| Formula | Space group | Method | Remark | Result | measured |
|---|---|---|---|---|---|
| La3Cu2S6 | I4/mmm, tetragonal | r²SCAN | - | luminous transmittance T_lum for a 10 nm thin film 71 %; width of the hyperbolic region 0.78 eV; average imaginary part of the interband relative permittivity (800–2500 nm) 0.24 | - |
| Ta2RhAu | Pmmm, orthorhombic | r²SCAN | - | E_form -0.29 eV/atom | - |
| Sc3CuZn | Cmcm, orthorhombic | r²SCAN | - | ⟨V_Bader⟩(Sc) 14.4 Å^3; ⟨V_Bader⟩(Cu) 25.3 Å^3; ⟨V_Bader⟩(Zn) 25.8 Å^3 | - |
| SrCo2Ga | P6_3/mmc, hexagonal | r²SCAN | - | reflectivity (450 nm) 51 %; reflectivity (550 nm) 44 %; reflectivity (633 nm) 48 %; reflectivity (650 nm) 51 % | - |
| BiCdO2Cl | P2_1/m, monoclinic | r2SCAN+rVV10 shifted to the HSE06 gap | - | direct absorption onset at α = 1 μm⁻¹ 4.35 eV; calculated E_onset − Eg 0.18 eV; direct absorption onset at α = 10 μm⁻¹ 4.82 eV; direct-transition absorption coefficient α(589 nm) 0.00 per μm; maximum theoretical PV efficiency for a 0.5-micrometer-thick absorber (direct absorption only) 0.0 % | - |
| Ca3Cr2Si4O14 | C2/c, monoclinic | r2SCAN+U | - | E_above_hull 57 meV atom⁻¹; calculated density 3.50 g/cm^3 | - |
| HfCo2Sn2 | Pmmn | r²SCAN | - | saturation magnetisation μ_0M_s 0.093 T; spin polarization of the density of states at the Fermi level 28 % | - |
| Y2O3 | Pbca | r²SCAN | - | calculated band gap Eg 5.15 eV | Y2O3 (Ia-3): band gap 5.6 eV (approximate) |
| CaNbF6 | P-1, triclinic | r²SCAN | - | saturation magnetisation μ_0M_s 0.077 T | - |
| TiNbVIr | F-43m, cubic | r²SCAN | - | CIE 1976 lightness 84; CIELAB a* (+ red, − green) -2; b* (CIELAB color) -1; chroma C* 3 | - |
| ScCoIrIn | F-43m, cubic | r²SCAN | metallic, and in good metals electrons carry most of the heat | ratio of bulk modulus to shear modulus 2.16; longitudinal wave velocity 4.70 km s⁻¹; shear wave velocity 2.52 km s⁻¹; Debye sound velocity vD 2.81 km s⁻¹; T_Debye 332 K; amorphous limit of the lattice thermal conductivity 0.85 W/m·K | - |
| ScHfCu10 | Pmmm, orthorhombic | r²SCAN | - | mean atomic volume 13.6 Å3/atom | - |